Calculated properties

Within DFT (LDA), molybdenum diphosphide in No. 12 is found to have a DOS near E_F (about ±0.2 eV) of 0.249 states/eV per atom. ordered LiTa₀.₅Nb₀.₅O₃ in No. 148 was studied in DFT-PBE (remark: without LO-TO splitting), where its highest phonon wavenumber at q = 0 (without LO–TO splitting) equals 867 cm-1. Within PET-OMat-S (machine-learned potential), HfFePdSi2 in I-4m2 is found to have a volume of 15 A^3/atom. Experiment gives unstrained Mg2SiO4 (forsterite, Pnma) a band gap of 8.7 eV (300 K, normal-incidence specular reflectance). Within DFT-PBE, dimagnesium silicate in No. 164 (+3% (101̄0) biaxial strain) is found to have a computed E_g^dir of 4.448 eV. LiScAs2O7 in C2 was studied in DFT-HSE06, where its computed E_g^dir equals 5.612 eV. Within PBE+D3(BJ), WVS₂Se₂ in No. 156 is found to have a volume of 18 A^3/atom. Within DFT-PBE, B₁₂PbSn in No. 123 (at p = 6 GPa) is found to have a computed bandgap energy of 0.9 eV. Within HSE03, CuInO2 in P63/mmc (on the lattice of CuGaO2) is found to have a computed bandgap energy of 2.1 eV.